Calculated properties

* pristine Ir(111), O atom (bonded to C, and to Ir of the surface) of intact adsorbed CF3COOH, surface concentration Γ = 0.98 nm⁻²: r²SCAN ΔSCF on r²SCAN+rVV10 geometries (remark: its lab check passed, but had no case like this) O 1s XPS peak position on a Fermi-referenced binding-energy scale calibrated with one measured line 530.24 eV
* pristine am-InGaZnO$_{4}$ surface, surface O atom (bonded to 2 Zn, and to Al of the adsorbate; 1.5 Å below the adsorbate-free surface's top heavy atom) beside the adsorbed product of the step AlMe2* → AlMe* + Me* (earlier: AlMe3 monomer dissociates at its bond to Me), surface concentration Γ = 0.86 nm⁻²: r²SCAN ΔSCF on r²SCAN+rVV10 geometries (remark: its lab check passed, but had no case like this; one small patch, and a learned potential made the glass; the product may have lower forms) BE(O 1s) relative to E$_{vac}$ of the surface prior to adsorption (single-line experimental calibration) 536.39 eV, ΔBE(O 1s) vs. the substrate peak 0.35 eV, initial-state part of BE(O 1s) − BE(substrate O 1s) -0.14 eV, core-hole screening contribution to the O 1s BE shift relative to the substrate signal 0.49 eV
* a-SiO$_{2}$ (4.1 OH/nm²), O atom (in C2F3O2; bonded to C, and to Si of the surface) of the adsorbed product of the step OH* + CF3COOH → O2CCF3* + H2O, surface concentration Γ = 0.69 nm⁻²: r²SCAN ΔSCF on r²SCAN+rVV10 geometries (remark: its lab check passed, but had no case like this; one small patch, and a learned potential made the glass; the surface is metastable, as it has a lower form; the product may have lower forms) BE(O 1s) relative to E$_{vac}$ of the surface prior to adsorption (single-line experimental calibration) 539.82 eV, ΔBE(O 1s) vs. the substrate peak 1.61 eV, initial-state part of BE(O 1s) − BE(substrate O 1s) 1.44 eV, core-hole screening contribution to the O 1s BE shift relative to the substrate signal 0.17 eV
* α-Al$_{2}$O$_{3}$ (0001) (hydroxylated, bridging OH: 15.3 nm⁻²), surface O atom (bonded to H and 2 Al, and to Al of the adsorbate; 0.1 Å above the adsorbate-free surface's top heavy atom; one of 2 alike) beside the adsorbed product of the step O-H* + AlCl3 → O-AlCl2* + HCl, surface concentration Γ = 0.73 nm⁻²: PBEsol ΔSCF on r²SCAN+rVV10 geometries (remark: its lab check passed, but had no case like this; the product may have lower forms) BE(O 1s) relative to E$_{vac}$ of the surface prior to adsorption (single-line experimental calibration) 536.55 eV, ΔBE(O 1s) vs. the substrate peak 2.21 eV
* (0001) face of SiC (4H polytype) bearing one OH per uppermost Si atom, surface O atom (bonded to H and Si, and to B of the adsorbate; donating an H bond to O; level with the adsorbate-free surface's top heavy atom) beside intact adsorbed BF3, surface concentration Γ = 1.02 nm⁻²: HSE06 ΔSCF on r²SCAN+rVV10 geometries (remark: its lab check passed, but had no case like this; an idealized termination) BE(O 1s) relative to E$_{vac}$ of the surface prior to adsorption (single-line experimental calibration) 537.92 eV
* (111) face of silicon in which each topmost atom carries one OH, O atom (in ClMoO2; bonded to Mo; accepting an H bond from O; one of 2 alike) of the adsorbed product of the step O-H* + MoO2Cl2 → O-MoO2Cl* + HCl, surface concentration Γ = 0.87 nm⁻²: PBEsol ΔSCF on r²SCAN+rVV10 geometries (remark: its lab check passed, but had no case like this; an idealized termination; the product may have lower forms; less sure, as electrons probably drifted into a level that the hole pulls down) BE(O 1s) relative to E$_{vac}$ of the surface prior to adsorption (single-line experimental calibration) 535.47 eV
* Mo(110), with half a layer of O in threefold hollows (2×1), O atom (bonded to C, and to 2 Mo of the surface; O-C 1.19 Å, O-surface Mo 2.40 to 2.56 Å) of intact adsorbed Mo(CO)6, coverage 0.89 per nm²: PBEsol ΔSCF on r²SCAN+rVV10 geometries (remark: its lab check passed, but had no case like this; at best metastable, as a reacted form is lower) O 1s XPS peak position on a Fermi-referenced binding-energy scale calibrated with one measured line 532.74 eV
* gaseous silanol (SiH3(OH)), O atom (bonded to H and Si), free molecule: PBEsol ΔSCF on r²SCAN+rVV10 geometries O 1s ionization potential (IP, relative to vacuum, aligned to one experimental line) 539.03 eV, shift in O 1s core ionisation energy relative to oxygen attached to 2 H in H$_{2}$O gas -0.87 eV